TaN(001)/amorphous HfO2/TaN(001), Hf atom (bonded to 7 O at 2.01 to 2.71 Å and 1 N at 2.63 Å; 2.8 Å into the amorphous HfO2 from the electrode's outer plane) in a stack
functional: PBEsol ΔSCF on r2SCAN geometries
remark: atoms' shifts narrowly missed their lab check; one small model of the interface; a final state screened by an electron from the metal, up to 1 eV under the poorly screened one; the oxide's binding energies are probably too high
EB^F(Hf 4f, solid) − EB^V(Hf 4f, HfF4 gas): -7.77 eV

one Ga atom on free-standing monolayer h-BN with a divacancy
functional: HSE06+rVV10 on r2SCAN+rVV10 geometries
remark: the same calculation in r2SCAN+rVV10 missed its lab check
−ΔE_ads at the most stable site, relative to the free atom: 6.85 eV
most favourable site energy, adatom on the perfect sheet taken as zero: -6.54 eV

ZrBr (R-3m), r2SCAN structure
functional: DFT (r2SCAN)
remark: without dispersion, so weakly bound layers or chains may lie too far apart; its Fermi surface is small, so slight doping could change this greatly; it has a gap, or nearly one, in some functional, so may be no metal
ρ₀λ product along a (constant mean free path approximation): 247 ×10⁻¹⁶ Ω m²
ρλ along the c axis at constant λ: 9070 ×10⁻¹⁶ Ω m²
ρλ (constant λ, from direction-averaged σ): 366 ×10⁻¹⁶ Ω m²

BCl* dissociation to B* and Cl* on the Mo(110) surface
functional: harmonic transition-state theory on r2SCAN+rVV10//rev-vdW-DF2
remark: the same calculation in rev-vdW-DF2 missed its lab check on barriers
log10 kf(200 °C) in s⁻¹: 8.7
log10 kf(300 °C) in s⁻¹: 9.2
log10 kf(400 °C) in s⁻¹: 9.7
log10 kb (s⁻¹ per site, unit coverages) at 300 °C: 2.6